Simulation summary

[DFT-r2SCAN] Al1 Cu4 Hf1 (space group F-43m): shear modulus G = 57.7 GPa, elastic modulus (E) = 154 GPa, Poisson's ratio (μ) = 0.33, density = 9.37 g/cm³, bulk modulus B = 155 GPa, universal anisotropy index A^U = 0.96
[DFT-r2SCAN] Ba1 In6 La5 (space group P2/m): shear modulus G = 19.2 GPa, elastic modulus (E) = 49.8 GPa, Poisson's ratio (μ) = 0.29, density = 6.63 g/cm³, bulk modulus B = 39.1 GPa, universal anisotropy index A^U = 3.0
[DFT-r2SCAN] Sc1 Sn2 Zn2 (space group Cmcm): shear modulus G = 38.0 GPa, elastic modulus (E) = 97.6 GPa, Poisson's ratio (μ) = 0.28, density = 6.98 g/cm³, bulk modulus B = 75.3 GPa, universal anisotropy index A^U = 0.25
[DFT-r2SCAN] In3 Ir2 Mg3 Pt1 (space group P-62m): shear modulus G = 44.8 GPa, elastic modulus (E) = 119 GPa, Poisson's ratio (μ) = 0.33, density = 10.4 g/cm³, bulk modulus B = 114 GPa, universal anisotropy index A^U = 0.19